Computed values

zincblende AlN with 16.7% Sc cation substitution, zero external stress, random alloy modelled by one Al40Sc8N48 SQS; HSE06 on r²SCAN+rVV10 geometries (remark: not checked against measurements); energy relative to the wurtzite phase 47.0 meV per formula unit